crystal  symmetry  case  functional  remark  E<sub>form</sub> [eV]
β-trisilicon tetranitride  #176  neutral N-site vacancy (V<sub>N</sub>) (site 1 of 2), 28-atom simulation cell, N-rich chemical potentials  LAK  doubtful: it includes the strain energy of another functional's geometry  6.56
ordered Ta<sub>0.75</sub>Nb<sub>0.25</sub>C  #139  neutral Nb-site vacancy (V<sub>Nb</sub>), relative to the pure elements, supercell of 32 atoms  DFT (PBEsol)  doubtful  4.71
HfAsI  #156  neutral Hf self-interstitial (Hf<sub>i</sub>), -1% biaxial strain in the (0001) plane of the ordered structure, 27-atom supercell, referenced to the pure elements  PBE+D3(BJ)  doubtful  0.48
Pt<sub>3</sub>PdSi<sub>2</sub>  #21  neutral Pt-site vacancy (V<sub>Pt</sub>) (site 3 of 3), relative to the pure elements, supercell of 24 atoms  PET-OMAD-S (machine-learned potential)  doubtful  1.93
NbWS<sub>3</sub>Te  #156  neutral W-site vacancy (V<sub>W</sub>), relative to the pure elements, supercell of 24 atoms  PBE+D3(BJ)  -  6.04
Hf2ZrTiO8  Pm  neutral O vacancy (site 6 of 8), 24-atom cell, from the pure elements  DFT (PBE)  doubtful  6.48
InGa2As3  P3m1  neutral In interstitial, 24-atom cell, from the pure elements  PET-MAD-S 1.6 (machine-learned potential)  -  2.62
gray tin (elemental tin)  -  neutral Cu interstitial (Cu<sub>i</sub>), relative to the pure elements, supercell of 32 atoms  r2SCAN meta-GGA  doubtful: it includes the strain energy of another functional's geometry  1.54
Ga<sub>2</sub>AlN<sub>2</sub>As  #156  neutral As-site vacancy (V<sub>As</sub>), relative to the pure elements, supercell of 24 atoms  r2SCAN meta-GGA  doubtful: it includes the strain energy of another functional's geometry  -1.00
PbWO4  C2/c  neutral W-on-Pb antisite, 24-atom cell, from the pure elements  DFT-LDA  doubtful  3.94
Zr<sub>3</sub>C<sub>2</sub>  #167  neutral Zr-site vacancy (V<sub>Zr</sub>), 30-atom simulation cell, C-rich chemical potentials  MACE-MPA-0 (machine-learned potential)  -  3.59
PtSSe  -  neutral antisite Pt on the S sublattice (Pt<sub>S</sub>) in a sheet, relative to the pure elements, supercell of 36 atoms  DFT (PBEsol)  -  2.27
NiCoSi<sub>4</sub>  #166  neutral antisite Ni on the Co sublattice (Ni<sub>Co</sub>), relative to the pure elements, supercell of 24 atoms  MACE-MPA-0 (machine-learned potential)  -  0.44
beta′-MoO3  P21/c  neutral O vacancy (site 2 of 6), 32-atom cell, Mo-rich  AM05  doubtful: it includes the strain energy of another functional's geometry  0.81
AlBN2  R3m  neutral Al vacancy, 28-atom cell, from the pure elements  DFT-LDA  doubtful: it includes the strain energy of another functional's geometry  8.20
tetragonal zirconium trialuminide  -  neutral C interstitial (C<sub>i</sub>), 40-atom simulation cell, Al-rich chemical potentials  DFT (PBEsol)  -  1.41
RuCuAl<sub>4</sub>  #166  neutral H interstitial (H<sub>i</sub>), relative to the pure elements, supercell of 24 atoms  DFT-LDA  doubtful: it includes the strain energy of another functional's geometry  -0.42
RuNbO<sub>4</sub>  #65  neutral O-site vacancy (V<sub>O</sub>) (next to 1 Nb and 2 Ru), relative to the pure elements, supercell of 24 atoms  MACE-MPA-0 (machine-learned potential)  -  3.68
ordered Zr<sub>0.5</sub>Hf<sub>0.5</sub>O<sub>2</sub>  #119  neutral Hf-site vacancy (V<sub>Hf</sub>), relative to the pure elements, supercell of 30 atoms  DFT-LDA  doubtful: it includes the strain energy of another functional's geometry  19.02
InGa<sub>2</sub>Al<sub>2</sub>N<sub>5</sub>  #8  neutral N-site vacancy (V<sub>N</sub>) (next to 3 Ga and 1 In), relative to the pure elements, supercell of 30 atoms  DFT-LDA  doubtful: it includes the strain energy of another functional's geometry  3.72
Al4TeSe2S  P3m1  neutral S vacancy, 32-atom cell, from the pure elements  PBE+D3(BJ)  -  4.11
AuBiTe<sub>4</sub>  #10  neutral Te-site vacancy (V<sub>Te</sub>) (3-fold site), relative to the pure elements, supercell of 24 atoms  DFT-LDA  doubtful: it includes the strain energy of another functional's geometry  1.09
Ga<sub>6</sub>P<sub>5</sub>As  #156  neutral antisite As on the Ga sublattice (As<sub>Ga</sub>) (site 2 of 6), relative to the pure elements, supercell of 36 atoms  MACE-MPA-0 (machine-learned potential)  -  1.87
Co<sub>3</sub>NiSi<sub>8</sub>  #221  neutral antisite Ni on the Si sublattice (Ni<sub>Si</sub>), relative to the pure elements, supercell of 24 atoms  r2SCAN meta-GGA  -  1.23
ordered Ta<sub>0.25</sub>Nb<sub>0.75</sub>O<sub>2</sub>  #65  neutral O-site vacancy (V<sub>O</sub>) (site 2 of 3), relative to the pure elements, supercell of 24 atoms  SevenNet-l3i5 (machine-learned potential)  -  4.82
InGaPSb  Pmm2  neutral Li interstitial, 32-atom cell, from the pure elements  PET-OMat-S (machine-learned potential)  -  -0.57
Li2TaNbO6  R3  neutral Nb-on-Li antisite (site 1 of 2), 40-atom cell, from the pure elements  PET-OMat-S (machine-learned potential)  -  2.53
WRe<sub>3</sub>B<sub>8</sub>  #8  neutral Re-site vacancy (V<sub>Re</sub>) (site 2 of 2), relative to the pure elements, supercell of 24 atoms  MACE-MPA-0 (machine-learned potential)  -  5.11
LaYNb2O8  C2  neutral O vacancy (site 3 of 4), 24-atom cell, from the pure elements  DFT (PBE)  doubtful: it includes the strain energy of another functional's geometry  5.76
LiCuZr<sub>4</sub>S<sub>8</sub>  #119  neutral S-site vacancy (V<sub>S</sub>) (next to 1 Li and 3 Zr), relative to the pure elements, supercell of 28 atoms  DFT (PBE)  -  3.45
ordered Zr<sub>0.5</sub>Ti<sub>0.5</sub>O<sub>2</sub>  #119  neutral antisite Ti on the Zr sublattice (Ti<sub>Zr</sub>), biaxially strained by +1.6% in the (001) plane, supercell of 30 atoms, pure-element chemical potentials  DFT (PBE)  doubtful  1.19
ScGeSbTe<sub>4</sub>  #160  neutral Te-site vacancy (V<sub>Te</sub>) (next to 3 Sb and 3 Sc), relative to the pure elements, supercell of 28 atoms  r2SCAN meta-GGA  doubtful: it includes the strain energy of another functional's geometry  2.78